1. the gas-phase reaction AlCl2(OEt) → AlHCl2 + MeCHO: CCSD(T)//PBE0-D3(BJ) (remark: not checked against measurements) reaction enthalpy at 298 K 192.4 kJ/mol
2. α-TeO2 (P4_12_12, #92), point defect Na_i: DD-RSH-CAM (remark: this charge state isn't settled) distance from the Na atom to its nearest neighbour, O (charge -1) 2.13 Å
3. WSi2, step along [1-11] on the (110) surface, C11b structure, unreconstructed, one layer high, from the vicinal (2 1 -1) surface with terraces 5.9 Å wide, third lowest-energy edge termination in PBEsol at midway chemical potentials, whose least coordinated atom is W with 5 neighbours, with 1 fewer Si atom per period than the crystal and its terraces would have: r2SCAN+rVV10 on rescaled PBEsol geometries (remark: this method missed its lab check) step formation energy per period (chemical potentials midway between the pure elements' limits) 1897 meV, step formation energy per length (chemical potentials midway between the pure elements' limits) 420.5 meV/Å, step formation energy per period (W-rich, at pure W's chemical potential) 1650 meV, step formation energy per period (Si-rich, at pure Si's chemical potential) 2144 meV
4. amorphous InGaZnO4, Ga atom (bonded to 4 O; 3.09 Å from the defect) at interstitial H (charge -1; as H on metal; nearest metals Zn at 1.7 Å, Ga at 1.7 Å, Ga at 3.1 Å, In at 3.4 Å and In at 3.4 Å): DFT-r2SCAN (remark: such values missed their lab check; a learned potential made the glass; usually not the lowest form at this charge; includes a lasting rearrangement of the glass) quadrupole coupling C_Q of ⁷¹Ga -15.5 MHz, field-gradient asymmetry η 0.42
5. amorphous InGaZnO_x (In/Ga/Zn molar ratio 2/2/1), O atom (neighbours Ga at 1.81 Å (which has 4 O), Zn at 2.00 Å (5 O), In at 2.15 Å (6 O), In at 2.51 Å (6 O)), defect-free, quenched sample 8: r2SCAN ΔSCF (remark: not checked against measurements; a learned potential made the glass) core-level O 1s binding-energy shift (relative to its element's mean in the defect-free film) -0.12 eV
6. tetragonal (P42/nmc) ZrO2 with Ce on 12.5% of the cation sites, with the dopants clustered on neighbouring sites, stress-free, Zr28Ce4O64 cell: r2SCAN+rVV10 effective coordination number of Ce 7.6, mean bond length of Ce 2.293 Å, effective coordination number of Zr 6.7, mean bond length of Zr 2.160 Å, effective coordination number of O 3.4, mean bond length of O 2.175 Å
7. single Li adatom on suspended graphene with one C vacancy, biaxially stretched by 2%: HSE06+rVV10 on r2SCAN+rVV10 geometries (remark: not checked against measurements) barrier to pass through the sheet from where it lands 2.35 eV
8. formation of F⁻ and neutral GeF3(thf) by DEA to GeF4(thf) in the gas phase, thf: tetrahydrofuran: r2SCAN-D4//ωB97X-D3(BJ) (remark: not checked against measurements) thermochemical threshold energy at 0 K 1.92 eV
9. bare NiAl(110) surface, Si atom (in H7NSi3; bonded to 2 H and N, and to 2 Ni and Al of the surface) of reacted trisilylamine (split into H7NSi3 (on Al and Ni) and 2 × H (on Ni)), coverage 1.08 per nm²: RPBE ΔSCF on r2SCAN+rVV10 geometries (remark: not checked against measurements; other products may be lower) core-level Si 2p3/2 binding-energy shift (relative to Si bonded to 3 H and N in gaseous SiH3(NSi2H6), after adding the adsorbate-free surface's work function) -2.15 eV
10. bare Ru(0001), intact adsorbed NF3, coverage 0.99 per nm²: r2SCAN on r2SCAN+rVV10 geometries (remark: at best metastable, as a reacted form is lower) work function with the adsorbate 5.00 eV
11. Cl-covered Ge(111), reaction PH3(g) + Cl* → PH2* + HCl(g) (exchange with a surface group; the two bonds swap partners) at a surface Ge atom, 1.25 nm² cell: HSE06-D3(BJ)//r2SCAN+rVV10 (remark: not checked against measurements) adsorption energy before reaction (negative if bound) -0.16 eV, reaction energy (from the separated reactants to the separated products) 0.01 eV, reaction energy (from the separated reactants to the adsorbed products, before desorption) -0.20 eV, desorption energy of the gaseous product 0.20 eV
12. Si dangling bond (backed by two Ge and one Si) with added Br near the interface of HfO2/SiO2 on Si0.75Ge0.25(001) strained to Si, 0.6 Å into the Si0.75Ge0.25 from interface 4, the lower (001) face of Si0.75Ge0.25 against SiO2: DFT-HSE06 (remark: one site in one model) net spin moment (charge state 0) 0.00 μB, length of the Br atom's shortest bond, to Si (charge state 0) 2.247 Å, intrinsic atomic orbital (IAO) charge of the Br atom (charge state 0) -0.17 e
13. rhombohedral Sb2Te3 (R-3m, #166), point defect W_i: r2SCAN+rVV10 distance from the W atom to its nearest neighbour, Sb (charge +2) 2.74 Å
14. Al(CH2CHCH2)Cl* → Al(CH2CHCH2)* + Cl* on Al/Co-terminated CoAl(110): RPBE//rev-vdW-DF2 activation barrier from the adsorbed reactant 0.51 eV
15. gas-phase dissociation c-C5H10⁺ → C5H9 (SMILES [CH]1CCCC1) + H⁺, parent molecule: cyclopentane: ωB97M-V//ωB97X-D3(BJ) (remark: not checked against measurements) dissociation energy at 0 K 7.40 eV
16. unsupported 8-cation-layer Hf0.5Zr0.5O2 (001) slab cleaved from the antipolar Pbca phase, indexed on a 10.0 × 5.2 × 5.1 Å cell, Hf and Zr in alternate planes, bare: r2SCAN+rVV10 (remark: not checked against measurements) surface energy (mean of both faces) 2.13 J/m2, energy relative to the bulk monoclinic (P21/c) phase 458.8 meV per cation, energy of the crystal that it was cut from relative to the bulk monoclinic (P21/c) phase 22.0 meV per cation, magnitude of the difference between its faces' vacuum levels 0.00 eV
17. Ge-substituted Pca2₁ Hf0.5Zr0.5O2, 6.25% of cation sites, (111) film at +1% biaxial strain, one quasi-random Hf15Zr15Ge2O64 cell, uniform polarization reversal with the polar and spacer layers swapping roles: DFT-r2SCAN (remark: not checked against measurements) energy of the reversed state relative to the start, with the dopants left in place 0.3 meV per formula unit, spontaneous polarization (half the charge switched along c) 38.2 μC/cm²
18. 4H-SiC (P6_3mc, #186), H_i-H_i complex, 4H polytype, charge 0, C3v symmetry, local vibrational mode: the 3rd highest of 3, mainly a rattling of the whole H2 molecule: DFT-r2SCAN share of the mode's kinetic energy (on the other of the defect's two H) 0.36, share of the mode's kinetic energy (on one of the defect's two H) 0.34, angle of the motion from the c axis (for the other of the defect's two H) 0 degrees
19. Pca2₁ Hf0.5Zr0.5O2 with Ca on 6.25% and W on 6.25% of the cation sites, stress-free, one quasi-random Hf14Zr14Ca2W2O64 cell, uniform polarization reversal with the polar and spacer layers swapping roles: DFT-PBEsol (remark: the same calculation in r2SCAN+rVV10 missed its lab check; real films switch at far lower fields) intrinsic coercive field from the path's steepest slope (forward) 9.0 MV/cm, intrinsic coercive field from the path's steepest slope (backward) 11.0 MV/cm
20. the reaction SiFI2* → SiFI* + I* on Ni/Si-terminated NiSi(111): RPBE//rev-vdW-DF2 activation barrier from the adsorbed reactant 0.13 eV
21. amorphous HfO2 with 6.7 OH nm⁻² after the reaction O-H* + MoO2Cl2 → O-MoO2Cl* + HCl, reaction MoO2Cl* + H2 → MoHOCl(OH)*, 1.19 nm² cell, gas at 10 Pa: transition-state theory on HSE06-D3(BJ)//r2SCAN+rVV10 (remark: not checked against measurements; a lower path may exist; one patch of a glass that a learned potential made; with estimated vibrations) log10 of the rate constant of the reaction from the adsorbed state in s⁻¹ (250 °C) -3.7
22. CCl4/Cu(111), clean surface, coverage 1.14 per nm², intact: rev-vdW-DF2 (remark: the same calculation in r2SCAN+rVV10 missed its lab check; at best metastable, as a reacted form is lower in r2SCAN+rVV10) adsorption energy (negative if bound) -0.40 eV
23. decomposition of the AlBr adsorbate to Al and Br adatoms on tungsten (110): rev-vdW-DF2 (remark: an earlier saddle may be higher) Al-Br distance in the transition state (breaking bond) 3.17 Å, magnitude of the transition state's imaginary frequency (rigid slab) 64 cm-1, net Bader charge on the adsorbate in the transition state 0.09 e, zero-point correction to the forward barrier -0.01 eV
24. hydrogenated amorphous silicon, with 10% H (modelled as H12Si108), reaction Si-Si + H2 → Si-H + H-Si of one molecule with one Si-Si bond, at one 2.36 Å bond picked as typical, with the attacked Si bonded to 4 Si, and the leaving Si to 4 Si at angles of 88°, 102° and 111° to the bond, before the molecule comes: r2SCAN+rVV10 (remark: a learned potential made the glass) Bader charge of the attacked Si 0.00 e, Bader charge of the leaving Si 0.04 e
25. IrF6(ads) on NH-precovered Ir(111) with a NH areal density of 5.8 × 10^14 cm⁻², 1.03 nm² cell: r2SCAN+rVV10//rev-vdW-DF2 (remark: the same calculation in rev-vdW-DF2 missed its lab check on clean surfaces; the layer rearranges into a higher form than its reference, and a lower one may exist) adsorption energy (negative if bound) -3.94 eV, change in adsorption energy from the clean surface (positive if weaker) -1.03 eV
26. Hf0.5Zr0.5O2:Sm (12.5 cat%) in the monoclinic P21/c phase with compensating V_O on 3.12% of sites, stress-free, one quasi-random Hf14Zr14Sm4O62 cell: DFT-r2SCAN mean static permittivity (at fixed strain) 19.1, lowest principal static permittivity (at fixed strain) 16.4, middle principal static permittivity (at fixed strain) 19.7, highest principal static permittivity (at fixed strain) 21.3
27. Ga2O3 with an amorphous structure, Ga atom (neighbours O at 1.89, 1.90, 1.98, 2.02, 2.08 and 2.11 Å; nearest metal Ga at 2.94 Å; 4.27 Å from the defect) at an O vacancy (charge +1; the missing O was bonded to 4 Ga; nearest metals Ga at 1.7 Å, Ga at 2.1 Å, Ga at 2.2 Å, Ga at 2.3 Å and Ga at 3.3 Å): HSE06 on r2SCAN geometries (remark: a learned potential made the glass; this form is never the stable one in HSE06) net s spin on the atom (in its PAW sphere) 0.003 electrons, net p spin on the atom (in its PAW sphere) 0.003 electrons, net d spin on the atom (in its PAW sphere) 0.002 electrons
28. amorphous In-Ga-Zn oxide (In:Ga:Zn = 1:1:4), O atom (bonded to 1 In and 3 Zn; 3.30 Å from the defect) at an O vacancy holding one H (charge +1; as H on metal; the missing O was bonded to 1 In, 1 Ga and 1 Zn; nearest metals In at 1.8 Å, Zn at 2.5 Å, Ga at 2.6 Å, In at 3.2 Å and Zn at 3.4 Å): DFT-r2SCAN (remark: such values missed their lab check; a learned potential made the glass; the sign means little, as η is near 1) quadrupole coupling C_Q of ¹⁷O 1.31 MHz, field-gradient asymmetry η 0.90
29. aqueous Ge–H oxidation of Ge(OH)3-H with peracetic acid as the oxidant, 3 further explicit waters, etchant at 1 mol/L, multistep oxidation: B3LYP-D4/C-PCM (remark: this method missed its lab check; B3LYP-D4 and ωB97M-V disagree, so the saddle may be misplaced; ωB97M-V's barriers for Ge and SiGe are far above those from measured etch rates) Gibbs energy rise at 25 °C (between the two points that set ωB97M-V's barrier) 99.8 kJ/mol
30. dimerized (100) surface of Si0.5Ge0.5 with (2×1) periodicity and one hydrogen atom adsorbed on each dimer atom, surface Ge atom (bonded to 2 H and 2 Si; 0.1 Å above the adsorbate-free surface's top heavy atom) beside reacted F2 (split into 2 × F (on Si)), coverage 0.82 per nm²: r2SCAN on r2SCAN+rVV10 geometries (remark: one random arrangement of the alloy; other products may be lower) Bader charge of Ge (ground state) 0.39 e, Bader charge of Ge (with the core hole, counting its charge) -0.04 e
31. S at the Σ7 (321)[-111] symmetric tilt grain boundary in bcc Mo, interstitial, 2.69 solute atoms per nm²: PBEsol + Landauer transport (remark: the same calculation in r2SCAN missed its lab check on pure metals' clean boundaries; may not be converged) specific resistance added to the clean boundary's 0.239 fΩ m², specific resistance 0.977 fΩ m², mean electron reflection probability 54.6 %, Landauer conductance per area 0.5588 ×10¹⁵ S/m²
32. methylated silica glass (SiCOH) with three Si atoms per methyl group (simulation cell Si30C10O55H30), one Cl2 molecule, at one cell's bottleneck, in a ring of 9 Si and 9 O atoms, centred 2.11 Å from the nearest atom of the undisturbed glass, closest contact Cl to O 2.58 Å, at the transition state: r2SCAN+rVV10 (remark: the glass is a bond-switching model; a lower path may be missing) harmonic wavenumber of the guest with the glass held still (highest mode) 550 cm-1, harmonic wavenumber of the guest with the glass held still (2nd highest mode) 210 cm-1, harmonic wavenumber of the guest with the glass held still (3rd highest mode) 180 cm-1, harmonic wavenumber of the guest with the glass held still (4th highest mode) 120 cm-1, harmonic wavenumber of the guest with the glass held still (5th highest mode) 100 cm-1